DFT results

Compound & Case & Method & Remark & Initial-state contribution to the O 1s binding energy shift from the average over O atoms in the defect-free film [eV] & O 1s binding energy shift in the initial-state approximation, relative to the same atom without the defect [eV] \\
\hline
amorphous In-Ga mixed oxide with a molar In-to-Ga ratio of 2:1 & O atom (bonded to 2 In and 1 Ga; 3.21 Å from the defect) at interstitial H (charge -1; as a hydroxyl; nearest metals Ga at 2.3 Å, In at 2.4 Å, In at 2.5 Å, In at 2.7 Å and In at 2.8 Å) & r2SCAN & not checked against measurements; a learned potential made the glass; it may ionize in a larger cell; metals trap two of the electrons, and in HSE06 such forms are almost never as stable as charge +1; without the cell's charged background, about 0.2 eV higher per unit of positive charge; with the core hole its sign may differ & -0.17 & 0.02 \\
amorphous Ga-Zn mixed oxide with a molar Ga-to-Zn ratio of 1:5 & O atom (bonded to 2 Ga and 1 Zn; 2.97 Å from the defect) at an O vacancy (charge 0; the missing O was bonded to 2 Ga and 1 Zn; nearest metals Ga at 1.6 Å, Ga at 1.8 Å, Zn at 2.5 Å, Zn at 3.0 Å and Zn at 3.4 Å) & r2SCAN & not checked against measurements; a learned potential made the glass; with the core hole its sign may differ & 0.04 & -0.09 \\